{"formula": "Ga-Zn-O in the amorphous phase (Ga:Zn at. ratio 5:1)", "case": "O atom (of a hydroxyl; neighbours Ga at 1.85 Å (which has 4 O), Zn at 2.01 Å (5 O); H at 0.966 Å; 0.97 Å from the defect) at interstitial H (charge +1; as a hydroxyl; nearest metals Ga at 2.5 Å, Zn at 2.6 Å, Ga at 2.8 Å, Ga at 3.4 Å and Zn at 3.5 Å), broadened by 1 eV, energy scale aligned to the experimental peak of ZnO", "xc": "LAK with a full core hole on r²SCAN geometries", "remark": "not checked against measurements; a learned potential made the glass; includes a lasting rearrangement of the glass", "O K-edge σ_abs at peak 1 of 4 [Mb]": 1.22, "σ_abs at O K-edge peak 2 of 4 [Mb]": 1.13, "peak absorption cross section σ_peak at the oxygen K edge (3rd peak out of 4) [Mb]": 0.49, "σ_peak (O K-edge, peak 4 of 4) [Mb]": 0.46}
{"formula": "InGaZnO₄ quenched into the amorphous state at 3 K ps⁻¹", "case": "O atom (neighbours Ga at 1.89 Å (which has 5 O), Zn at 2.11 Å (5 O), In at 2.13 Å (6 O), In at 2.25 Å (6 O)), quenched sample no. 8, free of defects, convolved with a 1 eV broadening function, energies calibrated on the observed peak of ZnO", "xc": "r²SCAN with half a core hole", "remark": "not checked against measurements; a learned potential made the glass", "O K-edge σ_abs at peak 1 of 3 [Mb]": 1.23, "σ_abs at O K-edge peak 2 of 3 [Mb]": 0.93, "peak absorption cross section σ_peak at the oxygen K edge (3rd peak out of 3) [Mb]": 0.76}
{"formula": "amorphous In-Zn oxide (In:Zn = 2:1)", "case": "O atom (neighbours Zn at 2.00 Å (which has 4 O), In at 2.07 Å (6 O), In at 2.15 Å (6 O), Zn at 2.16 Å (5 O)), defect-free, quenched sample 8, 1 eV broadening, energy scale calibrated to ZnO's measured peak", "xc": "r²SCAN with half a core hole", "remark": "not checked against measurements; a learned potential made the glass", "O K-edge σ_abs at peak 1 of 3 [Mb]": 0.81, "σ_abs at O K-edge peak 2 of 3 [Mb]": 1.16, "peak absorption cross section σ_peak at the oxygen K edge (3rd peak out of 3) [Mb]": 0.39}
{"formula": "In-Ga-O in the amorphous phase (In:Ga at. ratio 2:1)", "case": "O atom (neighbours Ga at 1.80 Å (which has 4 O), In at 2.07 Å (5 O), In at 2.32 Å (5 O)), quenched sample no. 3, free of defects, convolved with a 1 eV broadening function, energies calibrated on the observed peak of ZnO", "xc": "LAK with a full core hole on r²SCAN geometries", "remark": "not checked against measurements; a learned potential made the glass", "O K-edge σ_abs at peak 1 of 4 [Mb]": 0.78, "σ_abs at O K-edge peak 2 of 4 [Mb]": 0.75, "peak absorption cross section σ_peak at the oxygen K edge (3rd peak out of 4) [Mb]": 0.80, "σ_peak (O K-edge, peak 4 of 4) [Mb]": 0.44}
{"formula": "a-In–Ga–Zn–O with cation ratio In:Ga:Zn = 2:1:1", "case": "O atom (neighbours Ga at 1.90 Å (which has 5 O), In at 2.05 Å (6 O), In at 2.07 Å (6 O)), quenched sample no. 8, free of defects, convolved with a 1 eV broadening function, energies calibrated on the observed peak of ZnO", "xc": "r²SCAN with a full core hole", "remark": "not checked against measurements; a learned potential made the glass", "O K-edge σ_abs at peak 1 of 2 [Mb]": 0.81, "σ_abs at O K-edge peak 2 of 2 [Mb]": 1.02}
{"formula": "amorphous In-Zn oxide (In:Zn = 5:1)", "case": "O atom (neighbours In at 2.12 Å (which has 6 O), In at 2.19 Å (5 O), In at 2.27 Å (6 O)), defect-free, quenched sample 4, 1 eV broadening, energy scale calibrated to ZnO's measured peak", "xc": "r²SCAN with half a core hole", "remark": "not checked against measurements; a learned potential made the glass", "O K-edge σ_abs at peak 1 of 2 [Mb]": 1.01, "σ_abs at O K-edge peak 2 of 2 [Mb]": 1.27}
{"formula": "a-In–Ga–Zn–O with cation ratio In:Ga:Zn = 1:3:2", "case": "O atom (of a hydroxyl; neighbours Ga at 1.91 Å (which has 5 O), Zn at 2.07 Å (5 O); H at 0.971 Å; 0.97 Å from the defect) at interstitial H (charge +1; as a hydroxyl; nearest metals Ga at 2.3 Å, Ga at 2.4 Å, Zn at 2.5 Å, Zn at 2.9 Å and Ga at 3.1 Å), broadened by 1 eV, energy scale aligned to the experimental peak of ZnO", "xc": "r²SCAN with a full core hole", "remark": "not checked against measurements; a learned potential made the glass; includes a lasting rearrangement of the glass", "O K-edge σ_abs at peak 1 of 3 [Mb]": 1.60, "σ_abs at O K-edge peak 2 of 3 [Mb]": 0.85, "peak absorption cross section σ_peak at the oxygen K edge (3rd peak out of 3) [Mb]": 0.82}
{"formula": "a-In–Ga–Zn–O with cation ratio In:Ga:Zn = 4:1:1", "case": "O atom (neighbours Zn at 1.90 Å (which has 3 O), In at 2.11 Å (5 O), In at 2.14 Å (6 O), In at 2.46 Å (6 O); 2.28 Å from the defect) at an O vacancy (charge +2; the missing O was bonded to 2 In and 1 Zn; nearest metals In at 2.3 Å, Zn at 2.4 Å, In at 2.6 Å, Zn at 2.9 Å and In at 3.1 Å), broadened by 1 eV, energy scale aligned to the experimental peak of ZnO", "xc": "LAK with a full core hole on r²SCAN geometries", "remark": "not checked against measurements; a learned potential made the glass", "O K-edge σ_abs at peak 1 of 3 [Mb]": 0.85, "σ_abs at O K-edge peak 2 of 3 [Mb]": 0.83, "peak absorption cross section σ_peak at the oxygen K edge (3rd peak out of 3) [Mb]": 0.36}
{"formula": "a-In–Ga–Zn–O with cation ratio In:Ga:Zn = 2:1:2", "case": "O atom (neighbours Ga at 1.89 Å (which has 5 O), Zn at 2.07 Å (3 O), Zn at 2.07 Å (4 O), Zn at 2.12 Å (5 O), Zn at 2.32 Å (4 O); 3.16 Å from the defect) at an O vacancy (charge 0; the missing O was bonded to 1 Ga and 3 Zn; nearest metals Zn at 1.2 Å, Ga at 1.9 Å, Zn at 2.3 Å, Zn at 2.6 Å and Zn at 3.6 Å), broadened by 1 eV, energy scale aligned to the experimental peak of ZnO", "xc": "r²SCAN with half a core hole", "remark": "not checked against measurements; a learned potential made the glass", "O K-edge σ_abs at peak 1 of 2 [Mb]": 1.36, "σ_abs at O K-edge peak 2 of 2 [Mb]": 0.96}
{"formula": "Ga-Zn-O in the amorphous phase (Ga:Zn at. ratio 1:1)", "case": "O atom (neighbours Ga at 1.84 Å (which has 4 O), Ga at 1.87 Å (4 O), Zn at 1.95 Å (4 O)), quenched sample no. 2, free of defects, convolved with a 1 eV broadening function, energies calibrated on the observed peak of ZnO", "xc": "r²SCAN with half a core hole", "remark": "not checked against measurements; a learned potential made the glass", "O K-edge σ_abs at peak 1 of 3 [Mb]": 1.09, "σ_abs at O K-edge peak 2 of 3 [Mb]": 1.11, "peak absorption cross section σ_peak at the oxygen K edge (3rd peak out of 3) [Mb]": 1.12}
{"formula": "In-Zn-O in the amorphous phase (In:Zn at. ratio 1:2)", "case": "O atom (neighbours Zn at 1.92 Å (which has 4 O), Zn at 1.96 Å (4 O), In at 2.05 Å (5 O), In at 2.40 Å (6 O)), quenched sample no. 7, free of defects, convolved with a 1 eV broadening function, energies calibrated on the observed peak of ZnO", "xc": "r²SCAN with a full core hole", "remark": "not checked against measurements; a learned potential made the glass", "O K-edge σ_abs at peak 1 of 3 [Mb]": 0.94, "σ_abs at O K-edge peak 2 of 3 [Mb]": 0.80, "peak absorption cross section σ_peak at the oxygen K edge (3rd peak out of 3) [Mb]": 0.53}
{"formula": "In-Zn-O in the amorphous phase (In:Zn at. ratio 1:5)", "case": "O atom (neighbours Zn at 1.93 Å (which has 4 O), Zn at 1.97 Å (4 O), Zn at 1.98 Å (4 O), Zn at 2.04 Å (4 O)), quenched sample no. 3, free of defects, convolved with a 1 eV broadening function, energies calibrated on the observed peak of ZnO", "xc": "LAK with a full core hole on r²SCAN geometries", "remark": "not checked against measurements; a learned potential made the glass", "O K-edge σ_abs at peak 1 of 3 [Mb]": 0.86, "σ_abs at O K-edge peak 2 of 3 [Mb]": 0.94, "peak absorption cross section σ_peak at the oxygen K edge (3rd peak out of 3) [Mb]": 0.92}
{"formula": "Ga-Zn-O in the amorphous phase (Ga:Zn at. ratio 2:1)", "case": "O atom (neighbours Ga at 1.84 Å (which has 4 O), Ga at 1.94 Å (5 O), Zn at 2.03 Å (5 O), Zn at 2.15 Å (5 O)), quenched sample no. 2, free of defects, convolved with a 1 eV broadening function, energies calibrated on the observed peak of ZnO", "xc": "r²SCAN with a full core hole", "remark": "not checked against measurements; a learned potential made the glass", "O K-edge σ_abs at peak 1 of 3 [Mb]": 1.19, "σ_abs at O K-edge peak 2 of 3 [Mb]": 0.90, "peak absorption cross section σ_peak at the oxygen K edge (3rd peak out of 3) [Mb]": 0.71}
{"formula": "amorphous In-Ga-Zn oxide (In:Ga:Zn = 2:3:1)", "case": "O atom (neighbours Ga at 1.79 Å (which has 4 O), In at 2.09 Å (6 O); 3.47 Å from the defect) at an O vacancy (charge +2; the missing O was bonded to 1 In, 1 Ga and 1 Zn; nearest metals In at 2.8 Å, Zn at 2.9 Å, Ga at 3.1 Å, In at 3.3 Å and Ga at 3.5 Å), 1 eV broadening, energy scale calibrated to ZnO's measured peak", "xc": "r²SCAN with half a core hole", "remark": "not checked against measurements; a learned potential made the glass; includes a lasting rearrangement of the glass", "O K-edge σ_abs at peak 1 of 3 [Mb]": 1.25, "σ_abs at O K-edge peak 2 of 3 [Mb]": 0.94, "peak absorption cross section σ_peak at the oxygen K edge (3rd peak out of 3) [Mb]": 0.50}
{"formula": "In-Ga-O in the amorphous phase (In:Ga at. ratio 1:1)", "case": "O atom (neighbours Ga at 1.86 Å (which has 5 O), In at 2.09 Å (5 O), In at 2.19 Å (6 O)), quenched sample no. 5, free of defects, convolved with a 1 eV broadening function, energies calibrated on the observed peak of ZnO", "xc": "r²SCAN with a full core hole", "remark": "not checked against measurements; a learned potential made the glass", "O K-edge σ_abs at peak 1 of 3 [Mb]": 0.88, "σ_abs at O K-edge peak 2 of 3 [Mb]": 0.73, "peak absorption cross section σ_peak at the oxygen K edge (3rd peak out of 3) [Mb]": 0.80}
{"formula": "Ga-Zn-O in the amorphous phase (Ga:Zn at. ratio 1:5)", "case": "O atom (neighbours Zn at 1.95 Å (which has 4 O), Zn at 2.00 Å (4 O), Zn at 2.01 Å (4 O), Zn at 2.02 Å (4 O)), quenched sample no. 3, free of defects, convolved with a 1 eV broadening function, energies calibrated on the observed peak of ZnO", "xc": "r²SCAN with half a core hole", "remark": "not checked against measurements; a learned potential made the glass", "O K-edge σ_abs at peak 1 of 4 [Mb]": 1.11, "σ_abs at O K-edge peak 2 of 4 [Mb]": 1.12, "peak absorption cross section σ_peak at the oxygen K edge (3rd peak out of 4) [Mb]": 0.59, "σ_peak (O K-edge, peak 4 of 4) [Mb]": 0.54}